[HSE06 ΔSCF on r2SCAN geometries] amorphous InGaZnO4 (a-InGaZnO4), Ga atom (with a share of the trapped electrons; neighbours O at 1.93, 1.94 and 2.05 Å; nearest metal Zn at 2.70 Å; 1.95 Å from the defect) at an O vacancy holding one H (charge -1; as H on metal; the missing O was bonded to 1 In, 2 Ga and 1 Zn; nearest metals Ga at 2.0 Å, Zn at 2.0 Å, Ga at 2.2 Å, In at 2.4 Å and Zn at 3.3 Å) (remark: not checked against measurements; a learned potential made the glass; it may ionize in a larger cell; metals trap two of the electrons, and in HSE06 such forms are almost never as stable as charge +1; without the cell's charged background, about 0.2 eV higher per unit of positive charge): ΔEB(Ga 2p) with respect to the pristine-film Ga average = -0.72 eV